Computed values

Ti₄ZnAl₅ (P4/m, No. 83) | r²SCAN | mean atomic volume 16 Å^3/atom
Ti₃Zn (Pm3̄n, No. 223) | r²SCAN | lightness (L*) 84 | CIELAB a* -1 | CIELAB yellow-blue coordinate b* 5 | chroma in the CIE L*a*b* colour space 5
VTe₄ (P4/mcc, No. 124) | r2SCAN+rVV10 | V 3d orbital occupancy per atom 3.9 | V 3d-band center vs. VBM (occupied states) -1.59 eV | Te 5s orbital occupancy per atom 1.9 | Te 5s-band center vs. VBM (occupied states) -11.22 eV | Te 5p orbital occupancy per atom 4.1 | Te 5p-band center vs. VBM (occupied states) -2.93 eV
Ag₂CuVTe₄ (P4̄2m, No. 111) | r2SCAN+rVV10 | shear modulus 11.6 GPa | tensile modulus 30.3 GPa | Poisson's ratio (μ) 0.31 | mass density 6.00 g/cm³ | bulk modulus B 26.2 GPa | universal anisotropic index 0.36
Na₂ThGeSe₄ (P2/m, No. 10) | r2SCAN+rVV10 | calculated minimum direct energy gap 1.86 eV | calculated Eg^SOC 1.59 eV
Mg₃Pd₄Sn₂ (P3̄m1, No. 164) | r²SCAN | hyperbolic bandwidth 0.00 eV | mean interband ε″ (800–2500 nm) 23
ZrNiSi₂ (Immm, No. 71) | r²SCAN | lightness (L*) 76 | CIELAB a* 1 | CIELAB yellow-blue coordinate b* 1 | chroma in the CIE L*a*b* colour space 1
C₁₂H₈O₄ (C2/c, No. 15) | r2SCAN+SOC | hole-band spin splitting 0.00 meV | valence-band spin-splitting constant 0.00 eV Å | conduction band spin-splitting energy 0.00 meV | conduction-band spin-splitting coefficient α 0.00 eV Å